Simulation summary

Crystal & Symmetry & Theory & Remark & Result \\
\hline
monoclinic LaRhGa$_{11}$ & C2/m & DFT (r2SCAN) & - & intensity reflection coefficient at 450 nm 72 %; intensity reflection coefficient at 550 nm 70 %; intensity reflection coefficient at 633 nm 73 %; intensity reflection coefficient at 650 nm 74 % \\
Zr4Sn2CN & P-3m1 & DFT (r2SCAN) & metallic, and in good metals electrons carry most of the heat & electron thermal conductivity k$_{e}$ at room temperature (WF law) 36 W/(m K); bulk/shear modulus ratio 1.69; longitudinal speed of sound 5.89 km/s; S-wave velocity V$_{S}$ 3.39 km/s; average speed of sound 3.76 km/s; θ$_{Debye}$ 430 K; κ$_{min}$ 1.0 W/(m K) \\
hexagonal Mg$_{15}$Ti & P$\bar{6}$m2 & DFT (r2SCAN) & - & volume per atom 22 A^3/atom \\
VBO4 & I-4 & DFT (r2SCAN) & - & in-plane electron effective mass m*$_{ab}$ 4.5 m_0; electron effective mass along c 8.0 m_0 \\